According to HSE06, neutral Cu on the Hf site (Cu_Hf) in tetragonal HfCuAl2 (#123) (relative to the pure elements, supercell of 32 atoms) (remark: doubtful: it includes the strain energy of another functional's geometry) has a defect formation energy of 1.96 eV.
According to r2SCAN, a neutral Ga interstitial (Ga_i) in tetragonal La2Pt3NiGa4 (#115) (relative to the pure elements, supercell of 30 atoms) has a defect formation energy of 0.72 eV.
At the SOGGA level, a neutral Bi monovacancy (V_Bi) (next to 3 Au and 3 Cu) in trigonal AuCu3Sn2Bi2 (#156) (relative to the pure elements, supercell of 32 atoms) (remark: doubtful: it includes the strain energy of another functional's geometry) shows a defect formation energy of 1.61 eV.
At the r²SCAN+rVV10 level, a neutral Zn monovacancy (V_Zn) in tetragonal RhNiZn2 (#123) (relative to the pure elements, supercell of 32 atoms) shows a defect formation energy of 2.82 eV.
According to PBEsol, a neutral Se monovacancy (V_Se) (site 2 of 6) in monoclinic KP2BiSe6 (#4) (relative to the pure elements, supercell of 40 atoms) has a defect formation energy of 0.61 eV.
At the LDA level, a neutral Ti-on-Zr antisite in ZrTiSe4 (C2/m) (36-atom cell, from the pure elements) (remark: doubtful: it includes the strain energy of another functional's geometry) shows a defect formation energy of 0.85 eV.
At the PET-MAD-S 1.6 (machine-learned potential) level, a neutral C monovacancy (v_C) in tetragonal Ti2VCN2 (#139) (relative to the pure elements, supercell of 30 atoms) shows a defect formation energy of 0.22 eV.
According to HSE06, a neutral Pd interstitial (Pd_i) in tetragonal Ca2ZrPd9 (#123) (relative to the pure elements, supercell of 24 atoms) (remark: doubtful: it includes the strain energy of another functional's geometry) has a defect formation energy of 2.47 eV.
According to r2SCAN, a neutral Ti vacancy in TiMn4Sn (F-43m) (24-atom cell, from the pure elements) (remark: doubtful: it includes the strain energy of another functional's geometry) has a defect formation energy of 3.73 eV.
At the HSE06 level, a neutral Cs monovacancy (V_Cs) in cubic Cs2LuAgCl6 (#225) (relative to the pure elements, supercell of 40 atoms) (remark: doubtful: it includes the strain energy of another functional's geometry) shows a defect formation energy of 5.73 eV.
At the HSE06 level, a neutral B monovacancy (V_B) in hexagonal Zr2MoB6 (#191) (relative to the pure elements, supercell of 27 atoms) (remark: doubtful: it includes the strain energy of another functional's geometry) shows a defect formation energy of 2.04 eV.
According to PET-OMat-S (machine-learned potential), a neutral Pt monovacancy (V_Pt) (site 3 of 6) in monoclinic Ir2Pt6GeSi7 (#6) (relative to the pure elements, supercell of 32 atoms) has a defect formation energy of 1.54 eV.
At the r2SCAN level, neutral Mo on the Nb site (Mo_Nb) (site 4 of 5) in tetragonal TaNb14Mo (#123) (relative to the pure elements, supercell of 32 atoms) shows a defect formation energy of -0.24 eV.
According to optB88-vdW, a neutral S interstitial in HfZrS4 (C2/c) (36-atom cell, from the pure elements) (remark: doubtful: it includes the strain energy of another functional's geometry) has a defect formation energy of 1.16 eV.
According to r2SCAN, a neutral Ru monovacancy (V_Ru) (next to 2 Nb, 2 Ta and 4 Ti) in tetragonal Ti3Ta2NbRu6 (#139) (relative to the pure elements, supercell of 24 atoms) has a defect formation energy of 1.67 eV.
At the HSE06 level, a neutral Al vacancy (site 2 of 2) in InAl3N4 (Amm2) (32-atom cell, from the pure elements) (remark: doubtful: it includes the strain energy of another functional's geometry) shows a defect formation energy of 9.03 eV.
According to revTPSS, neutral Se on the Sn site (Se_Sn) in trigonal SnPt2S4Se2 (#156) (relative to the pure elements, supercell of 36 atoms) (remark: doubtful: it includes the strain energy of another functional's geometry) has a defect formation energy of 2.04 eV.
According to r2SCAN, a neutral Sn interstitial in NbSnPtS6 (P3m1) (36-atom cell, from the pure elements) (remark: doubtful: it includes the strain energy of another functional's geometry) has a defect formation energy of 0.89 eV.
According to TM, a neutral Al monovacancy (V_Al) (8-fold site) in tetragonal NbNi2Al3 (#123) (relative to the pure elements, supercell of 24 atoms) (remark: doubtful: it includes the strain energy of another functional's geometry) has a defect formation energy of 3.23 eV.
At the WC level, a neutral Sb monovacancy (V_Sb) (site 2 of 2) in triclinic In2AsSb (#1) (relative to the pure elements, supercell of 32 atoms) (remark: doubtful: it includes the strain energy of another functional's geometry) shows a defect formation energy of 2.23 eV.
At the PBEsol level, a neutral Pt monovacancy (V_Pt) (site 4 of 5) in monoclinic Y2Pt8P (#8) (relative to the pure elements, supercell of 33 atoms) shows a defect formation energy of 1.97 eV.
At the HSE06 level, neutral interstitial F (F_i) in monoclinic Cs3KAu2P2 (#6) (relative to the pure elements, supercell of 32 atoms) (remark: doubtful: it includes the strain energy of another functional's geometry) shows a defect formation energy of -3.95 eV.
According to r²SCAN+rVV10, a neutral Bi monovacancy (V_Bi) (site 3 of 3) in monoclinic Ge4Bi3InTe10 (#6) (relative to the pure elements, supercell of 36 atoms) has a defect formation energy of 0.80 eV.
At the HSE06 level, neutral Cu on the As site (Cu_As) (site 2 of 3) in tetragonal Sr2Cu6As5 (#139) (relative to the pure elements, supercell of 26 atoms) (remark: doubtful: it includes the strain energy of another functional's geometry) shows a defect formation energy of 1.03 eV.
According to HSE06, neutral Cd on the Sn site (Cd_Sn) (site 2 of 2) in rhombohedral CdSn3Se4 (#166) (relative to the pure elements, supercell of 32 atoms) (remark: doubtful: it includes the strain energy of another functional's geometry) has a defect formation energy of -0.35 eV.
At the HSE06 level, neutral Ga on the Zn site (Ga_Zn) (4-fold site) in tetragonal Ba2Pd4Zn3Ga (#115) (relative to the pure elements, supercell of 30 atoms) (remark: doubtful: it includes the strain energy of another functional's geometry) shows a defect formation energy of -0.25 eV.
At the r2SCAN level, a neutral Al monovacancy (V_Al) in cubic Nb6AlGa (#200) (relative to the pure elements, supercell of 32 atoms) shows a defect formation energy of 4.11 eV.
At the PBEsol level, a neutral B interstitial (B_i) in monoclinic Ba2Pd6BSb (#12) (relative to the pure elements, supercell of 30 atoms) shows a defect formation energy of 0.68 eV.
At the HSE06 level, a neutral As-on-Ag antisite in Ca2Pd3AgAs4 (P-4m2) (40-atom cell, from the pure elements) (remark: doubtful: it includes the strain energy of another functional's geometry) shows a defect formation energy of 0.81 eV.
At the MS-PBEl level, neutral Pd on the Mg site (Pd_Mg) (site 1 of 3) in trigonal Mg2Pd3Sb (#164) (relative to the pure elements, supercell of 36 atoms) (remark: doubtful: it includes the strain energy of another functional's geometry) shows a defect formation energy of 0.99 eV.
At the r²SCAN+SOC level, a neutral Hf monovacancy (V_Hf) (16-fold site) in monoclinic Hf4SiC2 (#11) (relative to the pure elements, supercell of 28 atoms) (remark: doubtful: it includes the strain energy of another functional's geometry) shows a defect formation energy of 4.23 eV.
At the PET-OMAD-S (machine-learned potential) level, a neutral H interstitial in WMo3S6Te2 (Pm) (24-atom cell, from the pure elements) (remark: doubtful: it includes the strain energy of another functional's geometry) shows a defect formation energy of 0.65 eV.